With DD-PBE0 on HSE06 geometries, we obtain for N_i in wurtzite GaN (space group P63mc) (charge +1, spin 1, about Cs symmetry, nucleus: N with 4 Ga at 1.91 to 1.96 Å, 2.87 Å from the atom with the most spin, mean of 4 alike) an isotropic ¹⁴N hyperfine coupling a of 3.46 MHz, an axial ¹⁴N hyperfine coupling b (A∥ = a + 2b) of 0.92 MHz, a quadrupole coupling eQVzz/h of ¹⁴N of 0.48 MHz and a net spin on the atom (in its Voronoi cell) of 0.031 electrons. Calculations on the elementary step *Al(CH3CH(CH2)CH3)2 → *Al(CH3CH(CH2)CH3) + *CH3CH(CH2)CH3 over the Al–Co-terminated CoAl (110) facet with rev-vdW-DF2 yield a Al-C distance in the transition state (breaking bond) of 2.47 Å, a magnitude of the transition state's imaginary frequency (rigid slab) of 71 cm-1, a net Bader charge on the adsorbate in the transition state of 0.53 e and a zero-point correction to the forward barrier of 0.03 eV.